DFT results

Crystal  Symmetry  Case  Functional  Result
Hf2TiNi9  #166  -  r2SCAN  crystallographic density Dx 10.59 g/cc; energy above the lowest-energy combination of other phases 16 meV per atom; cohesive energy per atom 5.41 eV atom⁻¹; total DOS at the Fermi energy 0.27 per eV per atom
La3LuO6  #206  -  r2SCAN  crystallographic density Dx 6.63 g/cc; energy above the lowest-energy combination of other phases 48 meV per atom; cohesive energy per atom 7.00 eV atom⁻¹
SnRu2Se4  #41  spin-unpolarized  r²SCAN+rVV10  crystallographic density Dx 7.27 g/cc; cohesive energy per atom 4.21 eV atom⁻¹
Be2SnSiAs4  #82  -  r2SCAN  crystallographic density Dx 4.68 g/cc; energy above the lowest-energy combination of other phases 15 meV per atom; cohesive energy per atom 3.62 eV atom⁻¹
YTi4Mn2  #139  -  r2SCAN  crystallographic density Dx 4.98 g/cc; energy above the lowest-energy combination of other phases 86 meV per atom; cohesive energy per atom 4.17 eV atom⁻¹; total DOS at the Fermi energy 0.62 per eV per atom
Cs2NaAlF6  #225  -  r2SCAN  crystallographic density Dx 4.49 g/cc; cohesive energy per atom 4.56 eV atom⁻¹
platinum carbide in the zinc-blende structure  -  -  r²SCAN+rVV10  crystallographic density Dx 13.39 g/cc; energy above the lowest-energy combination of other phases 907 meV per atom; cohesive energy per atom 6.01 eV atom⁻¹; total DOS at the Fermi energy 0.40 per eV per atom
La12Cu5AlSi3Se12S16  #1  -  rev-vdW-DF2  crystallographic density Dx 5.19 g/cc
ZrSi3  #63  -  r2SCAN  crystallographic density Dx 4.05 g/cc; energy above the lowest-energy combination of other phases 183 meV per atom; cohesive energy per atom 5.23 eV atom⁻¹; total DOS at the Fermi energy 0.26 per eV per atom
Sr2GeO3  #62  -  r2SCAN  crystallographic density Dx 4.89 g/cc; cohesive energy per atom 5.23 eV atom⁻¹
GdTaB4  #55  -  r2SCAN  crystallographic density Dx 9.53 g/cc; energy above the lowest-energy combination of other phases 88 meV per atom; cohesive energy per atom 6.78 eV atom⁻¹; total DOS at the Fermi energy 0.14 per eV per atom
SrHfSe3  Cmcm  -  r²SCAN+rVV10  crystallographic density Dx 6.58 g/cc; energy above the lowest-energy combination of other phases 16 meV per atom; cohesive energy per atom 5.21 eV atom⁻¹